compound  space group  case  functional  remark  electron affinity [eV]
(010)-oriented InBr surface  Cmcm  film 18.1 angstroms in thickness  PBE  -  3.16
Ge3AsP2  -  sheet  r²SCAN  doubtful  3.93